Simulation summary

Calculations on an Ag atom occupying an In lattice site in zinc blende indium monophosphide (F-43m) (M_tot = 2 μ_B at q = 0, M_tot = 1 μ_B at q = -1) with HSE06 hybrid DFT (remark: such energies were too low in their lab check) yield a vertical emission energy if radiative (electron capture at charge 0) of 0.89 eV, a vertical photoionization energy (electron release from charge -1) of 1.12 eV, a vertical emission energy if radiative (hole capture at charge -1) of 0.23 eV and a vertical photoionization energy (hole release from charge 0) of 0.46 eV.
Calculations on the Si–H complex (Si_Al–H_i) in α-aluminum(III) oxide (R-3c) (spin state with total moment 1 μB for defect charge +1 and 0 μB for defect charge 0, metastable form of the defect at charge 0) with HSE06 hybrid DFT (remark: one charge is never the lowest (negative U); such energies were too low in their lab check) yield a vertical emission energy if radiative (electron capture at charge +1) of 1.24 eV, a vertical photoionization energy (electron release from charge 0) of 6.06 eV, a vertical emission energy if radiative (hole capture at charge 0) of 2.05 eV and a vertical photoionization energy (hole release from charge +1) of 6.87 eV.
With DD-r2SCAN, we obtain for a vacancy of Ti in anatase TiO2 (I41/amd) (net spin 2 μB at charge 0 and 1 μB at charge -1, in a metastable form at charge 0) (remark: one charge is never the lowest (negative U); such values missed their lab check) a vertical emission energy if radiative (electron capture at charge 0) of 0.56 eV.
Calculations on the P–vacancy complex (P_C–V_C) in 4H-carborundum (kk configuration on C sites, total magnetic moment 0 μ_B for q = +3 and 1 μ_B for q = +2) with r2SCAN meta-GGA (remark: the pair isn't bound at some charges; such energies were too low in their lab check) yield a vertical emission energy if radiative (electron capture at charge +3) of 1.61 eV and a vertical photoionization energy (hole release from charge +3) of 1.00 eV.
With DD-r2SCAN, we obtain for the N–Sn complex (N_Ge–Sn_Ge) in diamond-cubic germanium (Fd-3m) (M_tot = 0 μ_B at q = +1, M_tot = 1 μ_B at q = 0) (remark: depends on the cell's size; such values missed their lab check) a vertical emission energy if radiative (electron capture at charge +1) of 0.41 eV, a vertical photoionization energy (electron release from charge 0) of 0.48 eV, a vertical emission energy if radiative (hole capture at charge 0) of 0.23 eV and a vertical photoionization energy (hole release from charge +1) of 0.29 eV.
Calculations on Al on Hf's site next to a vacancy of O in monoclinic HfO2 (P21/c) (on the O site with 3 Hf neighbours at a mean 2.08 Å, net spin 1 μB at charge 0 and 0 μB at charge -1, in a metastable form at charge -1) with DD-r2SCAN (remark: the host also self-traps holes; such values missed their lab check) yield a vertical emission energy if radiative (hole capture at charge -1) of 4.32 eV and a vertical photoionization energy (hole release from charge 0) of 6.35 eV.
With r2SCAN meta-GGA, we obtain for the Zn–vacancy complex (Zn_Ga–V_N) in wurtzite gallium mononitride (P63mc) (M_tot = 1 μ_B at q = +1, M_tot = 0 μ_B at q = 0) (remark: one charge is never the lowest (negative U); such energies were too low in their lab check) a vertical emission energy if radiative (electron capture at charge +1) of 1.18 eV and a vertical photoionization energy (hole release from charge +1) of 1.19 eV.
With HISS, we obtain for an As monovacancy in cubic boron monoarsenide (F-43m) (M_tot = 0 μ_B at q = +1, M_tot = 1 μ_B at q = 0) (remark: the same atoms are lower as another defect; such values missed their lab check) a vertical emission energy if radiative (electron capture at charge +1) of 1.13 eV, a vertical photoionization energy (electron release from charge 0) of 1.28 eV, a vertical emission energy if radiative (hole capture at charge 0) of 0.87 eV and a vertical photoionization energy (hole release from charge +1) of 1.02 eV.